According to a learned potential, on a structure that the potential relaxed and DFT didn't, InAl<sub>2</sub>BS<sub>6</sub> in P1, triclinic has a V<sub>MLIP</sub> (MLIP-relaxed geometry, not DFT-relaxed) of 19.67 A^3/atom, a MLIP formation energy (MLIP-relaxed structure, no DFT relaxation) of -0.942 eV/atom and a machine-learned force field energy above the hull of competing phases (MLFF-optimised geometry, not optimised by DFT) of 37 meV atom⁻¹.
At the r²SCAN level, the (111) surface of Co3Ga in P4/mmm shows a γ<sub>surf</sub> of 2.02 J m-2.
At the r2SCAN+rVV10 level, Ba<sub>7</sub>Ti<sub>6</sub>Si(BO<sub>3</sub>)<sub>14</sub> in R-3c, rhombohedral shows a net spin moment of 0.00 μ_B/atom.
According to GGA-PBEsol, Hf<sub>17</sub>Pd<sub>6</sub>Cu<sub>2</sub> in I4/mmm, tetragonal has a calculated density of 13.46 g/cm^3, a decomposition energy ΔE<sub>d</sub> (compound minus competing phases) of 7 meV atom⁻¹ and a density of states at the Fermi energy of 0.63 per eV per atom.
According to r2SCAN+rVV10, CuNi4Se5 in C2/m has an enthalpy of formation of -0.30 eV/atom.
At the r²SCAN level, Mo<sub>3</sub>B<sub>4</sub>O<sub>15</sub> in Pm, monoclinic shows an enthalpy of formation of -2.25 eV/atom.
At the r2SCAN+rVV10 level, In<sub>2</sub>BiAs in I-42d, tetragonal shows an enthalpy of formation of -0.18 eV/atom.
At the r²SCAN level, K2ZnSn in Cmcm shows an enthalpy of formation of -0.25 eV/atom.
At the r²SCAN level, TiTaCr in Cmcm, orthorhombic shows a calculated density of 9.90 g/cm^3, a decomposition energy ΔE<sub>d</sub> (compound minus competing phases) of 70 meV atom⁻¹, an E<sub>coh</sub> per atom of 5.31 eV/atom and a density of states at the Fermi energy of 0.53 per eV per atom.
According to r²SCAN, MnCoIr<sub>2</sub> in P4/mmm, tetragonal has a computed band-gap energy of 0.00 eV.
According to derived from the RPA on formation and cohesion (on r2SCAN's orbitals), ScGa in Cmcm, orthorhombic has an E<sub>form</sub>(RPA) of the compound, normalized to one Ga atom of -1.27 eV.
At the GGA-PBEsol level, the (10-1) surface plane of MoMnC in P2<sub>1</sub>/c, monoclinic shows a WF of 4.27 eV.
At the r2SCAN+U level, LaMnAlO<sub>4</sub> in P3, trigonal shows an enthalpy of formation of -3.17 eV/atom.
At the r2SCAN+U level, Ni2WO4(O2) in Pbcn shows a cell volume per atom of 10.9 A^3/atom.
At the r2SCAN+U level, Mn2GeO4 in I-4 shows a net spin moment of 0.00 μ_B/atom.
According to r2SCAN+rVV10, Mo<sub>2</sub>Sb<sub>3</sub>P<sub>2</sub> in Imm2, orthorhombic has an enthalpy of formation of -0.28 eV/atom.